First-principles data

Task: estimate the harmonic transition-state theory on optB88-vdW//rev-vdW-DF2 result for the reaction Ru(tmm)(CO)3* → Ru(CH2C(CH)CH2)(CO)3* + H* on Ru(10-15) precovered with 8.9 CO per nm² (1.69 nm² cell, tmm: trimethylenemethane) (remark: the same calculation in rev-vdW-DF2 missed its lab check on clean surfaces' barriers; may be too fast, as any rise to the separated fragments isn't counted).
Answer: log10 of the reactive uptake coefficient at 300 °C, excluding site blocking by the layer 0.0

Task: estimate the harmonic transition-state theory on RPBE//rev-vdW-DF2 result for the decomposition HCOOH* → HCO* + OH* at 1.9 (EtCp) nm⁻² precoverage on Rh(111) (cell cross-section 1.57 nm^2) (remark: any barrier to entering the layer is left out).
Answer: log10 of the reactive uptake coefficient at 300 °C, excluding site blocking by the layer -9.3

Task: estimate the harmonic transition-state theory on optB88-vdW//rev-vdW-DF2 result for HCHO* → HCO* + H* on ethylbenzene-precovered Mo(110) (1.7 molecules/nm²) (1.75 nm² cell, PhEt: ethylbenzene) (remark: the same calculation in rev-vdW-DF2 missed its lab check on clean surfaces' barriers; the search may have missed a lower arrangement of the layer; any barrier to entering the layer is left out).
Answer: log10 of the reactive uptake coefficient at 300 °C, excluding site blocking by the layer 0.0